DFT results

monoclinic As₂Se₃ [P2₁/c, monoclinic], C(Se), on the 4e site with 2 As neighbours at a mean 2.41 Å by DD-RSH-CAM => distance between C and its nearest neighbor Se in the +2 charge state 1.95 angstrom, distance of the C atom from the lattice site, charge +2 1.89 angstrom